| Crystal | Symmetry | Method | Volume [Å³ per atom] |
|---|---|---|---|
| magnesium cadmium tin oxide (MgCdSn2O6) | R3 | HSE06 hybrid DFT | 12.1 |
| Ca-Hg-Sn compound Ca4HgSn2 | R-3m | DFT-LDA | 28.8 |